With HSE06+D3(BJ), we obtain for C$_{34}$H$_{20}$F$_4$O$_2$ (P$\bar{1}$) (remark: without LO-TO splitting) a highest phonon wavenumber at q = 0 (without LO–TO splitting) of 3265 1/cm. With PET-MAD-S 1.6 (machine-learned potential), we obtain for intermetallic Sr$_2$PtZn (R3m) (remark: without LO-TO splitting) a highest phonon wavenumber at q = 0 (without LO–TO splitting) of 180 1/cm. Calculations on calcium indium lead chloride (CaIn$_2$PbCl$_6$) (R3) with PET-OMAD-S (machine-learned potential) (remark: without LO-TO splitting) yield a highest phonon wavenumber at q = 0 (without LO–TO splitting) of 239 1/cm. Calculations on V4Pt3Co (P4/mmm) with SevenNet-0 (machine-learned potential) (remark: without LO-TO splitting) yield a highest phonon wavenumber at q = 0 (without LO–TO splitting) of 233 1/cm. Calculations on barium osmium fluoride (BaOsF$_6$) (R$\bar{3}$) with HSE06 (remark: without LO-TO splitting) yield a highest phonon wavenumber at q = 0 (without LO–TO splitting) of 638 1/cm. With PBEsol, we obtain for SrPdPb3 (I4mm) (remark: without LO-TO splitting) a highest phonon wavenumber at q = 0 (without LO–TO splitting) of 164 1/cm. With SevenNet-0 (machine-learned potential), we obtain for beryllium manganese telluride (BeMn$_3$Te$_4$) (P$\bar{4}$m2) (remark: not the ground state; without LO-TO splitting) a highest phonon wavenumber at q = 0 (without LO–TO splitting) of 415 1/cm. Calculations on TaTcIrIn (P42/mmc) with PET-OMAD-S (machine-learned potential) (remark: without LO-TO splitting) yield a highest phonon wavenumber at q = 0 (without LO–TO splitting) of 247 1/cm. With SevenNet-0+D3(BJ) (machine-learned potential), we obtain for ordered Sr$_2$Ta$_{0.5}$Nb$_{0.5}$NO$_3$ (Amm2) (remark: without LO-TO splitting) a highest phonon wavenumber at q = 0 (without LO–TO splitting) of 849 1/cm. With SevenNet-0 (machine-learned potential), we obtain for strontium hexafluorogermanate (R$\bar{3}$) (remark: without LO-TO splitting) a highest phonon wavenumber at q = 0 (without LO–TO splitting) of 597 1/cm. With AM05, we obtain for intermetallic SrAg$_3$Ga$_2$ (P6/mmm) (remark: without LO-TO splitting) a highest phonon wavenumber at q = 0 (without LO–TO splitting) of 196 1/cm. With MACE-MPA-0+D3(BJ) (machine-learned potential), we obtain for KGaC$_2$O$_6$ (R$\bar{3}$) (remark: without LO-TO splitting) a highest phonon wavenumber at q = 0 (without LO–TO splitting) of 1370 1/cm. Calculations on C$_{12}$H$_4$I$_4$O$_2$S$_4$ (P$\bar{1}$) (external pressure of 3 GPa) with r2SCAN+D3(BJ) (remark: without LO-TO splitting) yield a highest phonon wavenumber at q = 0 (without LO–TO splitting) of 3250 1/cm. With PET-OMat-S+D3(BJ) (machine-learned potential), we obtain for strontium magnesium lithium arsenide (Sr$_3$Mg$_2$Li$_2$As$_4$) (P$\bar{3}$m1) (remark: without LO-TO splitting) a highest phonon wavenumber at q = 0 (without LO–TO splitting) of 408 1/cm. Calculations on intermetallic Ti$_5$Ru$_3$ (P4/mmm) with PET-OMat-S (machine-learned potential) (remark: without LO-TO splitting) yield a highest phonon wavenumber at q = 0 (without LO–TO splitting) of 334 1/cm. Calculations on calcium cadmium oxide (Ca$_3$CdO$_4$) (Pmmm) with MACE-MPA-0 (machine-learned potential) (remark: without LO-TO splitting) yield a highest phonon wavenumber at q = 0 (without LO–TO splitting) of 442 1/cm. With PBEsol, we obtain for intermetallic Sn$_2$PbBi$_2$ (I4/mmm) (remark: without LO-TO splitting) a highest phonon wavenumber at q = 0 (without LO–TO splitting) of 141 1/cm. With PBEsol, we obtain for RbGeBiI$_6$ (P312) (remark: without LO-TO splitting) a highest phonon wavenumber at q = 0 (without LO–TO splitting) of 150 1/cm. Calculations on intermetallic Co$_2$PdFe$_2$ (C2/m) with EAM (force field) (remark: without LO-TO splitting) yield a highest phonon wavenumber at q = 0 (without LO–TO splitting) of 306 1/cm. With HSE06, we obtain for intermetallic MoZn$_5$ (P$\bar{6}$2m) (remark: without LO-TO splitting) a highest phonon wavenumber at q = 0 (without LO–TO splitting) of 245 1/cm. Calculations on Hf2NbMo3 (R-3m) with HSE06 (remark: without LO-TO splitting) yield a highest phonon wavenumber at q = 0 (without LO–TO splitting) of 326 1/cm. With MACE-MPA-0 (machine-learned potential), we obtain for Pd4Si (P4/nmm) (remark: without LO-TO splitting) a highest phonon wavenumber at q = 0 (without LO–TO splitting) of 357 1/cm. With BEEF-vdW, we obtain for Sr2SI2 (R-3m) (remark: without LO-TO splitting) a highest phonon wavenumber at q = 0 (without LO–TO splitting) of 209 1/cm. With r2SCAN+rVV10, we obtain for Pb$_2$Sc$_2$S$_3$Po$_2$ (P$\bar{3}$m1) (remark: without LO-TO splitting) a highest phonon wavenumber at q = 0 (without LO–TO splitting) of 302 1/cm.